{"formula": "Zn3FeInO6", "sg": "R3m", "xc": "r2SCAN+U shifted to the HSE06 gap", "refractive index at long wavelengths": 2.00, "electronic permittivity": 4.01, "refractive index at 589 nm": 2.08, "birefringence at long wavelengths": 0.034, "birefringence at 589 nm": 0.045, "Abbe number": 16}
{"formula": "Sr2Mn3Bi2O2", "sg": "I4/mmm, No. 139", "xc": "r2SCAN", "elastic constant (C11) [GPa]": 111, "elastic constant (C12) [GPa]": 50.6, "elastic constant (C13) [GPa]": 28.2, "elastic constant (C33) [GPa]": 79.8, "elastic constant (C44) [GPa]": 35.3, "elastic constant (C66) [GPa]": 50.8}